Compound  Symmetry  Case  Method  Remark  Result
wurtzite AlN  P63mc, No. 186  O dopant on a N site neighboring a Ge dopant on an Al site (O_N–Ge_Al), charge -1, spin 1/2, about C1 symmetry, nucleus: Al with 1 O at 1.84 Å and 3 N at 1.90 to 1.96 Å, 2.77 Å from the atom with the most spin  HSE06  this charge is never the stable one  atomic spin population (Voronoi partitioning) 0.118 electrons; s contribution to the site's PAW-sphere spin magnetisation 0.007 electrons; net p-electron spin within the atom's projector augmented-wave sphere 0.022 electrons; d contribution to the site's PAW-sphere spin magnetisation 0.012 electrons
quartz (SiO2)  P3221, No. 154  Cd dopant on a Si site (Cd_Si), charge -1, spin 1/2, about C1 symmetry, nucleus: Si with 4 O at 1.57 to 1.64 Å, 4.13 Å from the atom with the most spin  PBEsol on HSE06 geometries  -  atomic spin population (Voronoi partitioning) 0.002 electrons
C-type Y2O3  -  O vacancy defect neighboring a Si dopant on an Y site (Vac_O–Si_Y), charge 0, spin 1/2, on the Y site with 6 O at a mean 2.28 Å, about C1 symmetry, nucleus: Y with 5 O at 2.21 to 2.32 Å, 3.22 Å from the atom with the most spin  PBEsol on HSE06 geometries  this charge is never the stable one  atomic spin population (Voronoi partitioning) 0.085 electrons
4H-SiC  P63mc  O on C's site next to Ti on Si's site, 4H polytype, charge +1, spin 1/2, on the hexagonal site of C and the quasi-cubic site of Si, about Cs symmetry, nucleus: Si with 4 C at 1.83 to 1.91 Å, 3.11 Å from the atom with the most spin, mean of 2 alike  PBEsol on HSE06 geometries  -  atomic spin population (Voronoi partitioning) 0.009 electrons